Calculated properties

Formula & Space group & System & Functional & Remark & Result \\
\hline
(100) Ru$_2$USi$_2$ surface & I4/mmm, #139 & 8.2 Å thick film & DFT (PBEsol) & not the ground state & magnetic moment per atom 0.37 μB/atom \\
Na3ScF6 & P21/c & Se substituting for F (site 1 of 3), 1 in 24 & hybrid DFT (HSE06) & - & substitution energy 6.27 eV \\